| Crystal | Space group | Case | Functional | Remark | Result |
|---|---|---|---|---|---|
| 2H-phase WS2 (P63/mmc) with 1% Se-for-S substitution (dopant concentration 3.7×10²⁰ cm⁻³) | - | layered bulk, periodic dopants (q = 0), undoped r2SCAN+rVV10 cell, w/o SOC | LAK on r²SCAN+rVV10 geometries | the same calculation in HSE06 missed its lab check | calculated change in the band gap on doping (between the host-like band edges) -0.003 eV |
| initially unpassivated GaAs(110) with bromine adsorbed to an areal density of 8.9 atoms/nm² | - | removal of one surface atom as AsBr3(g), 1.35 nm^2 surface supercell | HSE06//r²SCAN+rVV10 | not checked against measurements; a rebuilt layer, which a real surface needn't reach; an upper bound | removal energy (at the easiest site found, with any ligands taken from the surface) 3.09 eV |
| cubic ruthenium aluminide (RuAl) | Pm-3m | interstitial N paired with Cu substituting for Ru, CsCl prototype, 108-site supercell, pair distance 4.69 Å, 1 common host neighbour, N coordinated by 2 Al and 4 Ru | PBEsol on rescaled r²SCAN geometries | not checked against measurements | binding energy (positive if they attract) -0.067 eV |
| wurtzite GaN | P63mc | As on N's site next to interstitial N, net spin 1 μB at charge 0 and 0 μB at charge -1 | r2SCAN | the pair isn't bound at some charges | mass-weighted displacement ΔQ between the charge states (0/-1) 2.50 amu^½ Å; largest displacement of an atom between the charge states (0/-1) 0.21 Å |
| decomposition of SiH4* to SiH3* + H* on Ru/Si-terminated RuSi(110) in the CsCl structure type, preloaded with 14.4 Si/nm² | - | cell cross-section 0.97 nm^2 | rev-vdW-DF2 | this method missed its lab check on clean surfaces' barriers; the surface itself rearranges | activation barrier from the adsorbed reactant 0.87 eV; reverse activation barrier from the separately adsorbed products 1.34 eV; energy of the transition state relative to the gas-phase reactant 0.65 eV |
| O/Al(111) at a coverage of 7.3 atoms/nm² | - | recoil ejection of AlO from the surface, recoil of 11.66 eV along the outward normal given to the entire AlO group with the ligands it shares with neighbours, 8 Al–Al, 1 Al–O and 2 O–Al bonds to the surface, Al 0.70 Å beneath the top atom, cell area 0.83 nm², 0 K, one trajectory, leaving fragment counted as the kicked atoms and ligands that stayed on, excluding any that detached | r²SCAN molecular dynamics | - | magnetic moment within the departing fragment's atomic spheres (at 7.49 fs) 0.00 μB; magnetic moment within the departing fragment's atomic spheres (at 15.02 fs) 0.00 μB; magnetic moment within the departing fragment's atomic spheres (at 22.64 fs) 0.00 μB; magnetic moment within the departing fragment's atomic spheres (at 32.08 fs) 0.00 μB; magnetic moment within the departing fragment's atomic spheres (at 43.81 fs) 0.00 μB; magnetic moment within the departing fragment's atomic spheres (at 56.53 fs) 0.00 μB |
| amorphous ternary oxide containing gallium and zinc in a mole ratio of 1 to 5 | - | Zn atom (neighbours O at 1.86, 1.91 and 2.02 Å; nearest metal Ga at 2.92 Å), quenched structure 4, no defects | LAK ΔSCF on r²SCAN geometries | not checked against measurements; a learned potential made the glass | core-level Zn 2p binding-energy shift (relative to its element's mean in the defect-free film) 0.65 eV |
| orthorhombic hafnia (HfO2) | Pca2_1 | complex of Zr at the Hf position and C at the O position (Zr_Hf–C_O), charge +1, spin 1/2, on the O site with 4 Hf at a mean 2.18 Å, about C1 symmetry, nucleus: O with 1 C at 1.43 Å, 3 Hf at 2.13 to 2.74 Å and 1 Zr at 2.18 Å, 1.43 Å from the atom with the most spin | HSE06 | the electron may be partly the host's own | net p spin on the atom (in its PAW sphere) 0.076 electrons |
| Ge on Si's site near the interface of SiO2 on Si3N4 | - | 0.9 Å into the amorphous SiO2 from interface 2, at a site bonded to 1 N + 3 O | HSE06 | one site in one model | net spin moment (charge state -2) 0.00 μB; length of the Ge atom's shortest bond, to O (charge state -2) 1.877 Å; intrinsic atomic orbital (IAO) charge of the Ge atom (charge state -2) 0.71 e |
| rutile TiO2 with 2 Ti replaced by Sc and 1 by Mo in a supercell of 16 formula units | - | stress-free Cm structure, most stable atomic arrangement found, ideal rutile cell setting (a ≤ b) | PBEsol | the same calculation in PBEsol on the r2SCAN+rVV10 structure missed its lab check; the rutile cell can't hold a distortion that may lower it; functionals give different space groups | optical permittivity along a 6.87; optical permittivity along b 6.87; optical permittivity along c 8.10 |
| gaseous Zn(SMe) | - | name: (methanethiolato)zinc | binary-encounter-Bethe (BEB) theory on G0W0 levels//ωB97X-D3(BJ) | not checked against measurements | electron energy at the peak of the ionization cross section 66 eV |
| reaction Ru(acac)3(g) + 45/16 Al(CH3)3(g) → Ru(s) + 45/16 Al(acac)(CH3)2(g) + 3/8 CHCCHCO(g) + 9/4 CH4(g) | - | acac: acetylacetonate | RPBE//rev-vdW-DF2 | this method missed its lab check, putting depositions too far uphill | electronic reaction energy -6.30 eV; reaction free energy with each gas at 1 bar (200 °C) -7.07 eV; reaction free energy with each gas at 1 bar (300 °C) -7.23 eV; reaction free energy with each gas at 1 bar (400 °C) -7.39 eV |
| lone K adatom on free-standing Cairo-pentagonal monolayer PdSe2 | - | - | HSE06 | a charge is only barely stable; such values missed their lab check | transition level above valence band (0/-1) 2.17 eV; transition level below conduction band (0/-1) 0.04 eV; transition level relative to the vacuum level (0/-1) -3.80 eV |
| single Co adatom on Ta(110) with Ir in a quarter of its top layer | - | - | transition-state theory on RPBE with r²SCAN+rVV10's prefactor | not checked against measurements; may be too low, as the atom has already sunk at this saddle; the added element's arrangement is assumed; the prefactor is assumed, and may be tenfold off | rate per path of exchange with a surface atom (25 °C) 140 s⁻¹; rate per path of exchange with a surface atom (100 °C) 18000 s⁻¹; rate per path of exchange with a surface atom (250 °C) 4.7e+06 s⁻¹; rate per path of exchange with a surface atom (400 °C) 1e+08 s⁻¹ |
| unsupported 6-cation-layer (100) slab cleaved from ferroelectric o-HfO2 (Pca21) | - | polar axis along c, 1×2 supercell, clean surfaces, 2 Sm substituting for Hf in the outermost cation layer, 1 O vacancy, both per 51 Å² supercell | LDA on r²SCAN+rVV10 geometries | the same calculation in r2SCAN+rVV10 missed its lab check; the doped film is only metastable; the doped film is only metastable with the dopants in the middle; includes a rearrangement of a face with the dopants in the middle | segregation energy from the film's middle (negative if favorable) -1.005 eV per Sm |
| amorphous In-Ga-Zn oxide (In:Ga:Zn = 10:1:1) | - | O atom (bonded to 3 In at 2.04 to 2.11 Å), defect-free, quenched sample 6 | HSE06 on r²SCAN geometries | such values missed their lab check; a learned potential made the glass | quadrupole coupling C_Q of ¹⁷O 5.80 MHz |